Calculated properties

rhombohedral Nb₆Pt₇ [R3̄m, No. 166]; r2SCAN; elastic stiffness c33: 432.5 GPa; elastic stiffness c44: 40.30 GPa; Voigt-Reuss-Hill Poisson ratio ν_VRH: 0.345; longitudinal acoustic velocity (polycrystalline average): 4.934 km/s; polycrystalline shear wave velocity: 2.401 km/s; Debye temperature from elastic wave velocities: 314.5 K
tetragonal Ta₂Ru₅Co [P4/mmm, No. 123], +3% biaxial strain parallel to (100); r2SCAN; electronic density of states near the Fermi level (within about 0.2 eV): 1.106 states/eV per atom; strain energy: 25.30 meV/atom; average in-plane stress (tensile positive): 9.115 GPa
EuCu2Al3 [P6/mmm]; PBEsol; magnetization M: 1.13 μB/atom
rhombohedral ScInSeTe₂ [R3̄m, No. 166]; HSE06+D3(BJ); electronic density of states near the Fermi level (within about 0.2 eV): 0.108 states/eV per atom